Computed values

According to r2SCAN, a Ga atom (with a share of the trapped electrons; neighbours O at 1.86, 1.95 and 1.98 Å; nearest metal Ga at 2.45 Å; 1.48 Å from the defect) at an O vacancy (charge 0; the missing O was bonded to 1 In and 2 Ga; nearest metals Ga at 1.4 Å, Ga at 1.5 Å, In at 2.3 Å, In at 3.3 Å and In at 3.7 Å) in a-InGaZnO$_{4}$ model prepared by cooling at 270 K/ps (remark: such values missed their lab check; a learned potential made the glass; includes a lasting rearrangement of the glass) has a C_Q(⁷¹Ga) of -33.8 MHz and a η$_{Q}$ of 0.10.